crystal, symmetry, case, theory, remark, result
hexagonal lanthana, -, "yttrium-for-lanthanum substitution neighboring a hafnium-for-lanthanum substitution (YLa–HfLa), lowest-energy structure taken separately for each charge", hybrid DFT (HSE06), the supercell may bias an open shell's anisotropy; a charge isn't stable at this strain; not checked against measurements, "formation energy at +2% (001) biaxial strain relative to the unstrained crystal, q = 0 251 meV"
TiSi (titanium monosilicide), Pnma, "gallium-for-titanium substitution (GaTi), chemical potentials bounded by the elemental phases or spontaneous vacancy formation, competing compounds not considered", PBEsol on r²SCAN geometries, not checked against measurements, "defect formation energy of dissolved Ga, Ti-rich chemical potentials, bulk Ga reference 3.57 eV; defect formation energy of dissolved Ga, Si-rich chemical potentials, bulk Ga reference 1.86 eV"